Simulation summary

With SevenNet-0+D3(BJ) (machine-learned potential), we obtain for the (100) face of orthorhombic MgZn2O3 (Cmc2_1) (4.9 Å film) a surface energy of 1.23 J/m².
With GGA-PBE, we obtain for the (111) surface of HfRh3 (Pm-3m) (6.8 Å film) a surface energy of 2.14 J/m².
Calculations on the (11-20) face of ω-Ti (11.4 Å film) with r²SCAN (remark: doubtful: it includes the strain energy of another functional's geometry) yield a surface energy of 2.29 J/m². Experimentally, Ti (phase not stated) has a mean surface energy of 1.69 J/m² (solid-vapor, at the melting point).
With PET-OMAD-S (machine-learned potential), we obtain for the (010) face of monoclinic TiNbAl6 (C2/m) (7.7 Å film) a surface energy of 1.96 J/m².